Calculated properties

| formula | symmetry | system | method | isotope shift of the harmonic wavenumber (D in place of the defect's H) [cm-1] | harmonic H/D wavenumber ratio (D in place of the defect's H) | isotope shift of the harmonic wavenumber (¹⁸O in place of ¹⁶O at an O 0.98 Å from the defect's H) [cm-1] |
|---|---|---|---|---|---|---|
| Ga1 In1 O4 Zn1 | P2/m, #10 | nearest-neighbor V(In)–H(i) pair, Ga and Zn ordered in rows, charge -2, Cs symmetry, local vibrational mode: the highest of 3, mainly a stretch of O-H | DFT (r2SCAN) | -977.1 | 1.374 | -11.7 |